Relaxed structures from a DFT study of Ga on As's site at the Ga core of the perfect 60° dislocation in GaAs (F-43m)

They can include metastable forms and reference structures, such as a clean host or a free molecule. Learned potentials proposed many of the starting structures, and made any amorphous part.

The defect in the dipole's cell (As287Ga289), relaxed in r2SCAN:
576
Lattice="18.9511 -19.7375 -0.8986 22.6495 19.7375 0.508 0 0 16.0337" pbc="T T T"
As 24.825 -0.43 -0.246
As 23.012 -3.703 0.011
Ga 18.334 -2.88 -0.001
Ga 25.32 -2.871 -0.002
Ga 23.174 -6.164 0.144
As 16.099 -3.754 0.088
Ga 30.374 -2.82 0.133
As 20.646 -16.862 0.212
Ga 23.024 -16.033 0.209
As 23.182 -13.567 0.239
As 25.577 -10.298 0.237
Ga 20.926 -9.45 0.226
As 20.872 -6.99 0.166
As 27.865 -6.971 0.22
Ga 16.266 -6.194 0.226
Ga 16.138 -16.023 0.269
As 16.282 -13.572 0.329
Ga 25.544 -12.788 0.256
Ga 18.584 -12.736 0.268
As 18.624 -10.282 0.27
Ga 27.921 -9.51 0.284
Ga 30.259 -6.545 0.348
Ga 14.068 -9.481 0.388
As 14.011 -7.059 0.393
Ga 11.646 -3.022 0.42
As 11.14 -0.647 0.387
As 11.784 -10.289 0.513
Ga 32.861 -2.623 0.497
Ga 9.474 -6.371 0.623
As 7.161 -7.049 0.727
As 9.471 -3.988 0.747
As 40.432 -0.433 0.665
As 33.587 -0.25 0.74
Ga 35.957 0.486 0.694
As 36.48 2.897 0.839
Ga 5.172 -2.857 0.878
Ga 1.201 0.44 1.049
Ga 32.136 3.968 1.004
Ga 34.443 7.043 0.962
As 5.711 -0.441 1.076
Ga 8.135 0.326 1.07
As 8.823 2.74 1.141
As 29.904 3.094 1.135
As 32.129 6.357 1.06
Ga 27.564 7.074 1.238
Ga 29.814 10.281 1.165
Ga 11.356 3.44 1.267
As 11.315 5.995 1.255
As 25.315 6.186 1.348
Ga 13.652 6.91 1.331
As 13.663 9.438 1.286
As 27.523 9.495 1.257
Ga 25.333 13.589 1.341
Ga 25.45 3.74 1.401
As 18.406 6.153 1.408
Ga 20.713 6.983 1.401
As 20.671 9.445 1.378
Ga 16.009 10.272 1.355
Ga 22.976 10.282 1.351
As 23.029 12.739 1.382
As 16.079 12.761 1.362
Ga 18.44 13.57 1.401
As 25.506 16.041 1.421
As 14.446 -0.545 1.546
As 16.253 2.833 1.462
As 23.213 2.86 1.496
Ga 18.555 3.686 1.488
As 18.628 16.032 1.461
Ga 21.002 16.868 1.468
As 21.365 -0.439 1.745
As 28.297 -0.432 1.702
Ga 16.675 0.384 1.665
Ga 23.623 0.419 1.716
As 19.516 -3.716 2.025
Ga 21.79 -2.88 1.986
Ga 30.275 0.863 2.016
As 26.564 -3.668 2.08
Ga 28.955 -2.962 2.111
Ga 14.932 -2.931 2.074
Ga 19.54 -16.024 2.226
Ga 22.036 -12.739 2.246
As 22.084 -10.274 2.234
Ga 24.41 -9.462 2.238
As 17.419 -7.013 2.23
As 24.369 -6.989 2.169
Ga 19.695 -6.17 2.162
Ga 26.681 -6.136 2.236
As 17.206 -16.881 2.261
As 19.708 -13.566 2.266
Ga 15.182 -12.728 2.348
As 29.112 -10.339 2.311
Ga 17.482 -9.459 2.279
As 15.199 -10.294 2.377
As 31.509 -6.94 2.401
Ga 12.87 -6.267 2.414
Ga 33.894 -6.08 2.449
As 12.75 -3.854 2.403
Ga 10.638 -9.522 2.54
As 34.029 -3.596 2.484
As 10.613 -7.124 2.599
Ga 36.458 -2.856 2.577
As 36.987 -0.423 2.689
Ga 39.362 0.422 2.683
Ga 6.074 -6.207 2.755
Ga 8.463 -3.095 2.793
Ga 32.579 0.736 2.771
As 6.16 -3.776 2.857
Ga 35.462 3.793 2.865
As 35.54 6.215 2.945
As 2.274 -0.415 3.048
As 33.169 3.092 2.982
As 9.053 -0.728 3.096
Ga 4.651 0.433 3.078
As 5.206 2.86 3.11
Ga 7.652 3.611 3.141
Ga 30.995 7.114 3.087
As 30.963 9.516 3.146
Ga 28.767 3.892 3.156
As 7.756 6.103 3.167
As 28.719 6.302 3.222
Ga 10.136 6.868 3.243
As 12.667 2.702 3.309
As 24.114 9.455 3.347
Ga 12.498 10.251 3.295
Ga 26.395 10.306 3.277
As 26.426 12.742 3.329
Ga 13.146 0.231 3.429
As 26.608 2.889 3.399
Ga 14.988 3.631 3.423
As 14.88 6.118 3.359
As 21.883 6.16 3.409
Ga 17.207 6.966 3.4
Ga 24.163 7.005 3.356
As 17.182 9.444 3.367
Ga 19.512 10.268 3.382
As 19.576 12.733 3.404
Ga 21.905 13.568 3.397
Ga 24.437 16.89 3.441
As 19.765 2.859 3.517
Ga 22.041 3.703 3.484
As 22.102 16.026 3.462
As 17.898 -0.446 3.717
Ga 20.159 0.411 3.707
Ga 27.073 0.461 3.678
As 24.835 -0.44 3.76
As 22.995 -3.711 4.028
Ga 18.333 -2.88 4.008
Ga 25.296 -2.88 4.033
As 16.098 -3.754 4.096
As 20.649 -16.86 4.222
Ga 23.027 -16.029 4.219
As 23.188 -13.562 4.249
As 25.601 -10.282 4.247
Ga 20.921 -9.455 4.237
As 20.865 -6.995 4.177
As 27.95 -6.935 4.236
Ga 16.266 -6.194 4.234
Ga 23.168 -6.173 4.159
As 30.344 -3.469 4.236
Ga 16.124 -16.036 4.278
As 16.275 -13.582 4.338
Ga 25.551 -12.773 4.266
Ga 18.578 -12.742 4.277
As 18.619 -10.287 4.279
Ga 27.946 -9.452 4.296
Ga 30.28 -5.992 4.343
Ga 14.068 -9.48 4.397
As 14.011 -7.059 4.401
Ga 11.645 -3.023 4.428
As 11.139 -0.648 4.396
As 11.785 -10.287 4.522
Ga 32.89 -2.753 4.503
Ga 9.474 -6.371 4.631
As 7.161 -7.05 4.734
As 40.437 -0.434 4.677
As 33.499 -0.319 4.739
Ga 35.913 0.445 4.699
As 9.471 -3.989 4.755
As 36.462 2.869 4.847
Ga 5.172 -2.857 4.886
Ga 32.138 3.974 5.017
Ga 34.444 7.045 4.971
As 5.711 -0.441 5.084
Ga 8.136 0.326 5.078
Ga 1.204 0.441 5.061
As 29.904 3.11 5.15
As 32.13 6.362 5.069
As 8.823 2.739 5.15
Ga 27.564 7.071 5.242
Ga 29.814 10.28 5.172
Ga 11.356 3.44 5.277
As 11.315 5.992 5.268
Ga 13.655 6.902 5.347
As 13.67 9.421 5.317
As 27.522 9.492 5.264
Ga 25.334 13.589 5.35
Ga 25.453 3.728 5.401
As 18.405 6.153 5.416
As 25.317 6.178 5.351
Ga 20.712 6.983 5.408
As 20.67 9.445 5.386
Ga 16.009 10.278 5.362
Ga 22.974 10.283 5.357
As 23.029 12.739 5.39
As 16.065 12.769 5.368
Ga 18.43 13.566 5.411
As 25.506 16.041 5.43
As 16.251 2.834 5.47
As 23.213 2.857 5.501
Ga 18.553 3.687 5.496
As 18.634 16.028 5.471
Ga 21.006 16.867 5.479
As 14.444 -0.544 5.555
Ga 16.673 0.385 5.673
Ga 23.628 0.418 5.724
As 21.367 -0.439 5.75
As 28.285 -0.373 5.754
As 19.51 -3.716 6.037
Ga 21.782 -2.881 5.999
As 26.601 -3.658 6.074
Ga 14.931 -2.93 6.083
Ga 28.955 -2.787 6.14
Ga 30.272 0.899 6.063
Ga 19.538 -16.024 6.233
As 22.09 -10.27 6.242
Ga 24.418 -9.454 6.24
As 17.416 -7.014 6.239
As 24.382 -6.979 6.176
Ga 19.692 -6.171 6.172
Ga 26.706 -6.135 6.21
As 17.202 -16.882 6.269
As 19.709 -13.565 6.274
Ga 22.038 -12.736 6.253
As 29.118 -10.324 6.315
Ga 17.481 -9.46 6.288
As 31.484 -6.901 6.345
Ga 15.181 -12.729 6.356
As 15.198 -10.295 6.386
Ga 12.87 -6.266 6.423
As 12.75 -3.854 6.411
Ga 10.639 -9.52 6.549
Ga 33.86 -6.114 6.474
As 34.026 -3.633 6.521
As 10.613 -7.123 6.608
Ga 36.462 -2.86 6.581
As 36.972 -0.428 6.695
Ga 39.355 0.422 6.687
Ga 6.075 -6.207 6.763
Ga 8.464 -3.095 6.801
Ga 32.573 0.73 6.789
As 6.162 -3.776 6.864
Ga 35.464 3.79 6.871
As 33.172 3.087 6.987
As 35.539 6.212 6.953
As 9.054 -0.728 7.105
As 2.276 -0.415 7.058
Ga 4.653 0.434 7.088
As 5.208 2.862 7.119
Ga 7.654 3.616 7.149
Ga 30.996 7.118 7.096
Ga 28.762 3.906 7.169
As 7.76 6.109 7.176
As 28.717 6.313 7.232
Ga 10.138 6.884 7.25
As 30.964 9.519 7.155
As 12.668 2.702 7.319
Ga 12.486 10.312 7.289
Ga 26.395 10.305 7.284
As 26.427 12.741 7.336
Ga 13.146 0.232 7.439
As 26.6 2.911 7.416
Ga 14.989 3.631 7.435
As 14.882 6.116 7.374
As 21.883 6.16 7.415
Ga 17.207 6.968 7.408
Ga 24.162 7.007 7.357
As 17.18 9.447 7.376
As 24.113 9.456 7.351
Ga 19.511 10.267 7.391
As 19.573 12.732 7.411
Ga 21.904 13.567 7.405
As 19.764 2.86 7.524
Ga 22.04 3.703 7.491
As 22.104 16.024 7.471
Ga 24.438 16.89 7.451
As 17.897 -0.444 7.724
Ga 20.157 0.413 7.712
Ga 27.049 0.493 7.703
As 24.824 -0.432 7.774
As 23.01 -3.706 8.029
Ga 18.329 -2.879 8.017
Ga 25.317 -2.869 8.031
As 16.095 -3.754 8.106
As 20.648 -16.86 8.229
Ga 23.027 -16.027 8.226
Ga 20.925 -9.452 8.243
As 20.869 -6.992 8.183
As 27.958 -6.918 8.231
Ga 16.265 -6.194 8.243
Ga 23.173 -6.168 8.162
As 30.34 -3.432 8.21
Ga 16.125 -16.035 8.287
As 16.276 -13.581 8.346
As 23.19 -13.559 8.256
Ga 25.553 -12.767 8.273
Ga 18.579 -12.741 8.285
As 18.622 -10.285 8.287
As 25.605 -10.275 8.253
Ga 27.949 -9.437 8.295
Ga 30.301 -5.983 8.306
Ga 14.068 -9.48 8.405
As 14.011 -7.058 8.41
Ga 11.646 -3.022 8.437
As 11.14 -0.647 8.406
As 11.785 -10.288 8.53
Ga 32.882 -2.735 8.515
Ga 9.475 -6.37 8.639
As 7.162 -7.047 8.743
As 40.43 -0.434 8.683
Ga 35.915 0.446 8.712
As 9.471 -3.988 8.764
As 33.502 -0.313 8.754
Ga 5.175 -2.857 8.894
As 36.463 2.87 8.855
Ga 32.14 3.972 9.022
Ga 34.445 7.045 8.978
As 5.715 -0.441 9.092
Ga 8.139 0.328 9.087
Ga 1.201 0.442 9.067
As 32.132 6.361 9.076
As 8.825 2.742 9.158
As 29.903 3.116 9.157
Ga 29.814 10.284 9.18
Ga 11.357 3.447 9.284
As 11.316 6 9.274
Ga 27.562 7.078 9.253
As 13.659 9.443 9.309
As 27.522 9.497 9.273
Ga 25.439 3.755 9.405
As 18.405 6.155 9.425
As 25.311 6.196 9.358
Ga 13.651 6.921 9.352
Ga 20.713 6.983 9.417
As 20.67 9.445 9.394
Ga 16.004 10.275 9.373
Ga 22.976 10.281 9.366
As 23.029 12.737 9.398
As 16.066 12.762 9.382
Ga 18.428 13.561 9.419
Ga 25.334 13.588 9.358
As 25.509 16.04 9.438
As 16.253 2.835 9.481
As 23.208 2.863 9.509
Ga 18.555 3.688 9.505
As 18.629 16.024 9.479
Ga 21.003 16.866 9.485
As 14.446 -0.543 9.564
Ga 16.675 0.386 9.683
Ga 23.613 0.422 9.733
As 21.357 -0.437 9.756
As 28.268 -0.353 9.763
As 19.514 -3.715 10.041
Ga 21.787 -2.878 10
As 26.6 -3.646 10.079
Ga 14.931 -2.929 10.092
Ga 28.952 -2.768 10.131
Ga 30.264 0.904 10.07
Ga 19.539 -16.022 10.241
As 22.092 -10.268 10.249
Ga 24.419 -9.45 10.244
As 17.419 -7.013 10.247
As 24.383 -6.974 10.181
Ga 19.695 -6.169 10.179
Ga 26.705 -6.124 10.198
As 17.203 -16.881 10.278
As 19.711 -13.564 10.282
Ga 22.039 -12.734 10.26
As 29.118 -10.317 10.318
Ga 17.482 -9.459 10.296
As 31.476 -6.877 10.347
Ga 15.182 -12.729 10.364
As 15.199 -10.294 10.394
Ga 12.871 -6.265 10.432
As 12.75 -3.853 10.42
Ga 33.856 -6.108 10.479
As 34.021 -3.628 10.527
Ga 10.64 -9.519 10.557
As 10.614 -7.121 10.616
Ga 36.46 -2.858 10.589
As 36.972 -0.427 10.707
Ga 39.355 0.423 10.696
Ga 6.075 -6.206 10.772
Ga 8.464 -3.095 10.811
Ga 32.565 0.733 10.802
As 6.162 -3.775 10.874
Ga 35.464 3.791 10.879
As 33.172 3.089 10.995
As 35.54 6.213 10.961
As 9.054 -0.728 11.114
As 2.278 -0.415 11.063
Ga 4.654 0.435 11.094
As 5.209 2.863 11.126
Ga 30.997 7.122 11.102
Ga 7.655 3.619 11.156
Ga 28.765 3.911 11.179
As 7.761 6.112 11.182
As 28.719 6.318 11.24
As 30.965 9.523 11.162
As 12.669 2.704 11.326
Ga 10.139 6.889 11.255
Ga 12.483 10.33 11.284
Ga 26.395 10.307 11.294
As 26.427 12.742 11.345
Ga 13.147 0.233 11.447
As 26.588 2.946 11.414
Ga 14.988 3.635 11.443
As 14.88 6.124 11.378
As 21.883 6.161 11.425
Ga 17.208 6.97 11.418
Ga 24.161 7.009 11.372
As 17.18 9.448 11.386
As 24.113 9.458 11.363
Ga 19.511 10.266 11.4
As 19.573 12.731 11.42
Ga 21.904 13.565 11.413
As 19.765 2.86 11.533
Ga 22.04 3.705 11.501
As 22.107 16.023 11.476
Ga 24.44 16.889 11.456
As 17.898 -0.445 11.734
Ga 20.157 0.413 11.723
Ga 27.018 0.543 11.69
As 24.813 -0.424 11.773
As 23.006 -3.701 12.032
Ga 18.334 -2.879 12.024
Ga 25.31 -2.863 12.038
As 16.099 -3.753 12.113
As 20.65 -16.859 12.236
Ga 23.029 -16.027 12.234
As 20.872 -6.99 12.191
As 27.949 -6.918 12.227
Ga 23.174 -6.163 12.167
As 30.316 -3.403 12.201
Ga 16.126 -16.034 12.295
As 23.191 -13.558 12.264
Ga 25.553 -12.767 12.28
Ga 18.58 -12.74 12.293
As 18.623 -10.284 12.295
As 25.604 -10.274 12.259
Ga 20.925 -9.451 12.25
Ga 27.947 -9.438 12.298
Ga 16.267 -6.193 12.251
Ga 30.262 -5.94 12.283
As 16.277 -13.58 12.354
Ga 14.07 -9.478 12.413
As 14.012 -7.057 12.418
Ga 11.646 -3.021 12.446
As 11.14 -0.646 12.414
As 11.786 -10.284 12.538
Ga 32.879 -2.74 12.529
Ga 9.475 -6.37 12.648
As 40.438 -0.434 12.687
Ga 35.914 0.448 12.725
As 7.162 -7.048 12.752
As 9.472 -3.988 12.773
As 33.498 -0.313 12.765
Ga 5.173 -2.857 12.903
As 36.463 2.872 12.863
Ga 32.142 3.985 13.026
Ga 34.447 7.049 12.986
As 5.712 -0.441 13.1
Ga 8.137 0.328 13.095
Ga 1.206 0.442 13.072
As 32.133 6.371 13.083
As 8.825 2.742 13.165
As 29.912 3.121 13.162
Ga 29.815 10.282 13.19
Ga 11.357 3.445 13.292
As 11.316 6 13.278
Ga 27.564 7.077 13.263
As 13.662 9.449 13.304
As 27.523 9.497 13.282
Ga 25.444 3.749 13.428
As 18.407 6.154 13.434
As 25.313 6.193 13.373
Ga 13.651 6.92 13.359
Ga 20.713 6.984 13.427
As 20.67 9.445 13.403
Ga 16.007 10.284 13.383
Ga 22.976 10.282 13.376
As 23.03 12.738 13.407
As 16.059 12.773 13.393
Ga 18.428 13.566 13.427
Ga 25.334 13.589 13.366
As 25.507 16.041 13.447
As 16.253 2.834 13.487
As 23.209 2.863 13.521
Ga 18.556 3.687 13.514
As 18.638 16.027 13.482
Ga 21.009 16.867 13.489
As 14.446 -0.544 13.572
As 28.231 -0.285 13.714
Ga 16.675 0.385 13.691
Ga 23.62 0.423 13.743
As 21.362 -0.437 13.768
Ga 21.79 -2.879 14.009
As 19.517 -3.715 14.051
As 26.615 -3.614 14.067
Ga 14.932 -2.93 14.1
Ga 28.946 -2.638 14.137
Ga 30.263 0.906 14.084
Ga 19.541 -16.022 14.248
Ga 24.419 -9.447 14.249
As 24.388 -6.968 14.191
Ga 19.696 -6.169 14.187
Ga 26.703 -6.092 14.176
As 17.207 -16.88 14.285
As 19.712 -13.562 14.29
Ga 22.04 -12.733 14.268
As 22.092 -10.266 14.257
As 29.113 -10.322 14.324
Ga 17.483 -9.458 14.304
As 17.42 -7.012 14.255
As 31.489 -6.853 14.321
Ga 15.183 -12.727 14.372
As 15.2 -10.293 14.402
Ga 12.871 -6.265 14.44
As 12.751 -3.853 14.428
Ga 33.891 -6.073 14.506
Ga 10.64 -9.52 14.566
As 10.614 -7.122 14.625
As 34.037 -3.598 14.552
Ga 36.465 -2.855 14.589
As 36.989 -0.422 14.711
Ga 39.363 0.423 14.699
Ga 6.075 -6.207 14.781
Ga 8.463 -3.095 14.819
Ga 32.577 0.74 14.818
As 6.161 -3.775 14.882
Ga 35.465 3.795 14.886
As 33.172 3.099 14.998
As 35.541 6.217 14.969
As 9.053 -0.728 15.122
As 2.275 -0.414 15.073
Ga 4.652 0.434 15.103
As 5.207 2.862 15.134
Ga 30.996 7.119 15.113
Ga 7.654 3.614 15.164
Ga 28.768 3.905 15.186
As 7.759 6.108 15.19
As 28.719 6.313 15.249
As 30.965 9.52 15.172
As 12.668 2.703 15.334
Ga 10.139 6.878 15.263
Ga 12.489 10.296 15.292
Ga 26.395 10.306 15.303
As 26.6 2.92 15.434
Ga 14.988 3.632 15.449
As 14.881 6.12 15.383
As 21.883 6.161 15.435
Ga 17.209 6.967 15.424
Ga 24.162 7.008 15.383
As 17.182 9.446 15.391
As 24.114 9.457 15.373
Ga 19.513 10.268 15.408
As 19.575 12.733 15.426
As 26.427 12.742 15.354
Ga 21.906 13.568 15.42
Ga 13.146 0.232 15.455
As 19.766 2.859 15.543
Ga 22.041 3.704 15.512
As 22.103 16.025 15.487
Ga 24.437 16.89 15.466
As 17.899 -0.446 15.743
Ga 20.159 0.411 15.733
Ga 27.049 0.502 15.722
